Simulation summary

* NH2/NH-terminated β-Si3N4(0001) (6.0 NH2 nm⁻², 6.0 NH nm⁻²), band of the bend of NH bonded to two Si (the higher in wavenumber of 2 such; 3 modes per cell) at the reacting site after the step N-H* + SiHCl3 → N-SiHCl2* + HCl, simulation cell of 1.5 nm²: rev-vdW-DF2 (remark: not checked against measurements; the product may have lower forms) IR intensity per cell with the field normal to the surface 150 km/mol
* clean, 2×1-reconstructed (001) face of silicon, band of the scissor of NH2 bonded to Ge (one mode per cell) at the reacting site after the step NH3(g) → NH2* + H* (at neighbouring atoms of two dimers in one row (bare Ge and bare Ge)), simulation cell of 2.4 nm²: PBEsol (remark: not checked against measurements; the product may have lower forms) IR intensity per cell with the field normal to the surface 7.1 km/mol
* uncovered (110) face of molybdenum, band of the C-C stretch of CH bonded to two C, Mo and Pt (mixed with the bend of CH bonded to two C and three Mo; the higher in wavenumber of 2 such; one mode per cell) at the reacting site after the step Pt(MeCp)Me3 → Pt(MeCp)Me2* + Me*, simulation cell of 1.1 nm²: rev-vdW-DF2 (remark: not checked against measurements; other bonds also changed, which the equation doesn't show; the product may have lower forms) IR intensity per cell with the field normal to the surface 0.3 km/mol
* α-cristobalite SiO2(101) with a single-silanol density of 4.9 nm⁻², band of the rock of CH3 bonded to Si (mixed with the antisymmetric Si-C stretch of CH3 bonded to Si; the 2nd highest in wavenumber of 3 such; 2 modes per cell) at the reacting site before the step O-SiMe3* + BCl3 → O-BCl2* + SiMe3Cl (earlier: SiMe3(NMe2) binds at O-H and loses NMe2 as HNMe2), simulation cell of 1.6 nm²: rev-vdW-DF2 (remark: not checked against measurements) IR intensity per cell with the field normal to the surface 0.4 km/mol
* uncovered (111) face of aluminum, band of the C-O stretch of CO bonded to Al (mixed with the C-O stretch of CO bonded to Mo; one mode per cell) at the reacting site after the step Mo(CO)6 → Mo(CO)5* + CO*, simulation cell of 1.1 nm²: r2SCAN+rVV10 (remark: not checked against measurements; the product may have lower forms) IR intensity per cell with the field normal to the surface 2.9 km/mol
* bare β-Ga2O3(010), band of the torsion of CH3 bonded to Si (mixed with the rock of CH3 bonded to Si; one mode per cell) at the reacting site after the step SiMe3(NMe2) → SiMe3* + NMe2*, 1.4 nm² cell: rev-vdW-DF2 (remark: not checked against measurements; the product may have lower forms; less sure, as it couples to atoms that were held) IR intensity per cell with the field normal to the surface 2.0 km/mol
* Ge(100)-(2×1) with 0.5 ML OH and 0.5 ML H (one of each on every dimer, OH all on one side of the row), band of the torsion of OH bonded to Ge (the lower in wavenumber of 2 such; one mode per cell) at the reacting site after the step O-H* + Hf(NEtMe)4 → O-Hf(NEtMe)3* + HNEtMe, simulation cell of 1.3 nm²: PBEsol (remark: not checked against measurements; the product may have lower forms) IR intensity per cell with the field normal to the surface 1.7 km/mol
* AlN(10-10), with one OH on each top Al and one H on each top N, band of the antisymmetric Hf-N stretch of N bonded to two C and Hf (mixed with the rock of CH3 bonded to N; skeletal bend at N bonded to two C and Hf; 2 modes per cell) at the reacting site after the step O-H* + Hf(NMe2)4 → O-Hf(NMe2)3* + HNMe2, 0.9 nm² cell: PBEsol (remark: not checked against measurements; the product may have lower forms; rough, from few k-points) infrared intensity per cell, sum of the two in-plane polarizations 190 km/mol
* TiN(111) with a full next-N-site layer of O, one in three of them bearing H, band of the umbrella of CH3 bonded to Si (3 modes per cell) at the reacting site after the step O-H* + SiMe3(NMe2) → O-SiMe3* + HNMe2, simulation cell of 0.9 nm²: PBEsol (remark: not checked against measurements; an idealized termination; the product may have lower forms) IR intensity per cell with the field normal to the surface 25 km/mol
* amorphous InGaZnO4 with 6.9 OH/nm², band of the O-H stretch of weakly hydrogen-bonded OH bonded to two Zn (one mode per cell) at the reacting site before the step O-HfCl3* + H2O → O-HfCl2(OH)* + HCl (earlier: HfCl4 binds at O-H and loses Cl as HCl), simulation cell of 1.2 nm²: r2SCAN+rVV10 (remark: not checked against measurements; one small patch, and a learned potential made the glass; other bonds also changed, which the equation doesn't show) IR intensity per cell with the field normal to the surface 26 km/mol
* uncovered (111) face of rhodium, band of the C-H stretch of CH3 bonded to C (mixed with the C-H stretch of CH2 bonded to C and two Rh; the higher in wavenumber of 2 such; one mode per cell) at the reacting site before the step Et* + H* → C2H6 (earlier: C2H6 dissociates at a bond to H), simulation cell of 1.0 nm²: rev-vdW-DF2 (remark: not checked against measurements) IR intensity per cell with the field normal to the surface 11 km/mol
* uncovered (0001) face of ruthenium, band of the skeletal bend at Ti bonded to three N and three Ru (one mode per cell) at the reacting site after the step Ti(NMe2)4 → Ti(NMe2)3* + NMe2*, simulation cell of 1.0 nm²: rev-vdW-DF2 (remark: not checked against measurements; the product may have lower forms) IR intensity per cell with the field normal to the surface 0.4 km/mol